DFT results

crystal & symmetry & functional & C13 [GPa] & C33 [GPa] & C44 [GPa] & Hill-averaged Poisson ratio & longitudinal wave velocity of the polycrystalline aggregate [km s⁻¹] & transverse wave speed c_T in a polycrystalline solid [km s⁻¹] \\
\hline
SrMgNI & P63mc, no. 186 & DFT-PBEsol & 25.08 & 104.8 & 17.89 & 0.297 & 4.319 & 2.322 \\